Computed values

With optB88-vdW//rev-vdW-DF2, we obtain for Al(N(CH₃)₂)(C₂H₅)(ad) dissociation to Al(N(CH₃)₂)(ad) + C₂H₅(ad) over Al₃Ti(110) with Al termination (remark: the same calculation in rev-vdW-DF2 missed its lab check; the top lies below the separated reactants or products) a barrier height from the adsorbed reactant to the transition state of 0.90 eV.
Calculations on the isolated neutral F–Si diatomic system (lowest-energy spin-unrestricted solution found) with scalar-relativistic LDA (remark: unlike r2SCAN's) yield a N↑ − N↓ at 0.125 Å separation of 1.
Calculations on the reaction GeH4(g) + Cl* → H* + GeH3Cl(g) (exchange with a surface group; the two bonds swap partners) at a surface Ge atom next to Ge on Cl-covered Si(001)-2×1 (2.36 nm² cell) with ωB97M-V//r2SCAN+rVV10 (remark: not checked against measurements) yield an E_ads of the unreacted molecule (negative = bound) of -0.16 eV, an energy change on going from the separated reactants to the separated products of -0.03 eV, a reaction energy ΔE, separated reactants → adsorbed products (before desorption) of -0.15 eV and a ΔE_des of the gaseous product of 0.12 eV.
With LAK on r2SCAN geometries, we obtain for an O atom (bonded to 3 In and 1 Ga; 3.13 Å from the defect) at an O vacancy holding one H (charge +1; as H on metal; the missing O was bonded to 3 In; nearest metals In at 2.0 Å, In at 2.2 Å, In at 2.5 Å, Ga at 3.4 Å and In at 3.4 Å) in amorphous indium-gallium oxide (1:1 In:Ga) (remark: such values missed their lab check; a learned potential made the glass) a C_Q (e²qQ/h) of ¹⁷O of -2.31 MHz.
Calculations on fcc gold (geometry optimized at the r²SCAN level) with r2SCAN + SOC yield a vF (Fermi-surface average) of 13.7 ×10⁵ m/s.
Calculations on the etch step (*O)SiF3 + H(g) → *O• + SiHF3(g) (H• breaking the last Si-O back bond, from the Si side; once the site has reacted with 2 HF) on low-cristobalite SiO₂(101) with 4.9 F per nm² (surface unit cell of 1.63 nm²) with transition-state theory on RPBE//r2SCAN+rVV10 (remark: r2SCAN+rVV10 missed its lab check on barriers; semilocal DFT tends to lower or remove radicals' barriers) yield a log10 r (r in s⁻¹ per free site) from the gas phase at 1 Torr, 25 °C of -26.7, a log10 r (r in s⁻¹ per free site) from the gas phase at 1 Torr, 250 °C of -13.1 and a log10 r (r in s⁻¹ per free site) from the gas phase at 1 Torr, 600 °C of -6.0.
With PBEsol, we obtain for antipolar orthorhombic (Pbca) ZrO₂ doped with 6.25 cat.% Ti (Zr₃₀Ti₂O₆₄ SQS supercell, one configuration, matched to the polar phase's (001) plane at -3% biaxial strain, own lowest-energy orientation) (remark: not checked against measurements) a film energy relative to the polar orthorhombic phase (Pca2_1) film of -76.6 meV per formula unit.
With ωB97M-V//ωB97X-D3(BJ), we obtain for the product adduct in the gas-phase ligand-exchange reaction of ZrF₄ with AlH₃ to give ZrHF₃ and AlH₂F (calculated as a singlet) (remark: not checked against measurements) an enthalpy at 298 K with respect to the infinitely separated reactants of -111.2 kJ/mol.
With ωB97M-V//ωB97X-D3(BJ), we obtain for the gas-phase dissociation BCl3(NH3)⁺ → BCl3⁺ + NH3 (remark: not checked against measurements) a ΔE of dissociation at 0 K of 2.38 eV.
Calculations on gaseous InCl2 (name: indium dichloride) with ωB97M-V without VV10//ωB97X-D3(BJ) (remark: not checked against measurements) yield a mean static electronic polarizability volume α′ of 10.5 Å^3.
Calculations on an O atom (bonded to 2 In, 1 Ga and 1 Zn; 3.18 Å from the defect) at an O vacancy holding one H (charge -1; as H on metal; the missing O was bonded to 4 In; nearest metals In at 1.9 Å, In at 2.0 Å, In at 2.3 Å, In at 2.3 Å and Ga at 3.5 Å) in a-InGaZnO (In:Ga:Zn = 3:1:2) with HSE06 on r2SCAN geometries (remark: such values missed their lab check; a learned potential made the glass; metals trap two of the electrons, and in HSE06 such forms are almost never as stable as charge +1) yield a C_Q (e²qQ/h) of ¹⁷O of -2.79 MHz.
Calculations on boron in an interstitial position (Bᵢ) in monoclinic hafnium dioxide in P2₁/c (charge 0, spin 1/2, about C1 symmetry, nucleus: B with 2 O at 1.48 to 1.50 Å and 3 Hf at 2.36 to 2.74 Å, part of the defect and with the most spin) with HSE06 (remark: this charge is never the stable one; in a test radical the isotropic part was over 25% off the all-electron value) yield an isotropic component of the boron-11 hyperfine interaction of 92.4 MHz and an A_dip(¹¹B) (A∥ = A_iso + 2A_dip) of 26.9 MHz.
With rev-vdW-DF2 on r2SCAN+rVV10 geometries, we obtain for the reaction Si-N + NH3 → Si-NH2 + H-N of one molecule with one Si-N bond in Si-rich a-SiN:H with 13 at.% H (Si₅₂N₅₆H₁₆ model) (at one 1.75 Å bond picked for a low transition state, with the attacked Si bonded to 3 N and 1 Si, and the leaving N to 1 H and 2 Si at angles of 109° and 123° to the bond) (remark: barely checked against measurements; the glass is a bond-switching model; probably about 0.2 eV too low, to judge by coupled cluster on molecules; the attacked bond doesn't fully break) a TS energy (relative to the isolated molecule and bare glass) of 0.30 eV and a reaction barrier measured from the molecule's most stable state beside the bond of 1.17 eV.
With optB88-vdW//r2SCAN+rVV10, we obtain for the reaction HfCl4 → HfCl3* + Cl* at a full inhibitor layer of acetylacetone (enol) (bound by Hacac → C5H7O2* + ½ H2; 2.4 per nm²) on Pt(111) (clean surface) (1.67 nm² surface unit cell) (remark: not checked against measurements) a ΔETS (vs. separated reactants) of -0.28 eV, a reaction barrier from the adsorbed state of 0.72 eV, an ETS(inhibited) − ETS(uninhibited), each at its best site of 0.95 eV and a reaction energy from the separated reactants to the adsorbed products of -0.44 eV.
With PBEsol, we obtain for atomic C_ads on the (0001) face of hexagonal elemental ruthenium in P6₃/mmc ((01-19) vicinal, no reconstruction, step B (close-packed, triangular microfacet), alternating A/B steps, average terrace width 10.5 Å, C* in a mid-terrace hcp hollow, CN = 3 (terrace Ru), 1 C/8.1 Å of step) a height relative to the unrelaxed terrace of 0.99 angstrom and a shortest carbon-ruthenium distance of 1.92 angstrom.
Calculations on the removal of one surface atom as Cu(g) on bare Cu(111) (0.66 nm² cell) with rev-vdW-DF2//r2SCAN+rVV10 (remark: not checked against measurements; an upper bound) yield an E_rem, lowest value among the sites found, any ligands sourced from the surface of 4.41 eV.
With ωB97M-V/SMD//B3LYP-D4, we obtain for the aqueous oxidation of the Si-Si bond of SiH2(OH)-SiH2PH2 (a cluster model of phosphorus-doped silicon) by H2O2 (microsolvated by 3 additional H2O, c(etchant) = 1 mol/L, oxidation in multiple steps) (remark: this method missed its lab check; in ωB97M-V/SMD it lies below a neighboring minimum, so is no barrier from that side) a ΔG at 25 °C from the separated reactants to the first transition state (Si–O bond formation with hydrogen transfer) of 76.2 kJ/mol.
With scalar-relativistic r2SCAN, we obtain for an isolated pair of neutral Be and Mo atoms (lowest electronic state found, relative to the separate atoms) (remark: not checked against measurements) an E_int at R = 1.4 Å of 6.184 eV, an E_int at R = 1.5 Å of 4.175 eV, an E_int at R = 1.6 Å of 2.721 eV, an E_int at R = 1.8 Å of 0.849 eV, an E_int at R = 2 Å of -0.210 eV and an E_int at R = 2.2 Å of -0.807 eV.
Calculations on copper at the zirconium position (CuZr) in monoclinic zirconium oxide (charge +1, spin 1, about C1 symmetry, nucleus: O with 3 Zr at 2.08 to 2.19 Å and 1 O at 2.30 Å, 4.96 Å from the atom with the most spin) with r2SCAN on HSE06 geometries (remark: a lower, rearranged state exists; in a test radical the isotropic part was over 25% off the all-electron value) yield a Fermi contact hyperfine coupling a_iso of ¹⁷O of -27.8 MHz and a ¹⁷O dipolar hyperfine coupling T (A∥ = a_iso + 2T) of -20.3 MHz.
Calculations on an isolated pair of neutral He and Ga atoms (lowest electronic state found, relative to the separate atoms) with scalar-relativistic ωB97M-V (remark: not checked against measurements) yield an E_int at R = 1.3 Å of 4.036 eV, an E_int at R = 1.4 Å of 2.852 eV, an E_int at R = 1.5 Å of 2.048 eV, an E_int at R = 1.6 Å of 1.487 eV, an E_int at R = 1.8 Å of 0.792 eV and an E_int at R = 2 Å of 0.417 eV.
With HISS, we obtain for O-deficient site (V_O) with added F close to the a-Al₂O₃/a-InGaZnO₄ interface (0.4 Å deep in a-Al₂O₃, measured from interface 2) (remark: one site in one model; not checked against measurements) an energy gain on capture of a free F atom (positive if bound) without change of the charge state +1 of 6.59 eV.
With r2SCAN with semicore states, we obtain for an O atom (bonded to 2 In and 2 Zn at 1.95 to 2.18 Å) in a-InGaZnO (In:Ga:Zn = 3:1:1) (melt-quench model no. 3, without defects) (remark: such values missed their lab check; a learned potential made the glass) a C_Q (e²qQ/h) of ¹⁷O of -2.11 MHz.
With rev-vdW-DF2, we obtain for atomic P on the Ni-terminated δ-Ni2Si(100) surface (axes b < a < c, 1.9 P atoms/nm², most stable site) a z(P) − z(top atoms of clean surface) of 0.89 angstrom, a closest phosphorus–silicon contact distance of 2.30 angstrom, a closest phosphorus–nickel contact distance of 2.33 angstrom and a Bader charge on P of -0.45 e.
With r2SCAN on r2SCAN+rVV10 geometries, we obtain for intact adsorbed MoO2Cl2 on bare Al(111) (coverage 0.91 per nm²) (remark: partly dissociated, with a bond stretched by over 18%; at best metastable, as a reacted form is lower) a work function Φ of the adsorbate/substrate system of 4.76 eV.